Computed values

- α-cristobalite SiO2(101) with 4.9 single silanols per nm², O atom (in C8H19HfN2O2; bonded to C and Hf; one of 2 alike) of the adsorbed product of the step O-Hf(NEtMe)3* + AcOH → O-Hf(NEtMe)2(OAc)* + HNEtMe (earlier: Hf(NEtMe)4 binds at O-H and loses NEtMe as HNEtMe), coverage 0.61 per nm²: r2SCAN+rVV10 (remark: the product may have lower forms) O–C bond length 1.26 Å, O–Hf bond length 2.27 Å, height relative to the topmost heavy atom of the surface before adsorption 2.7 Å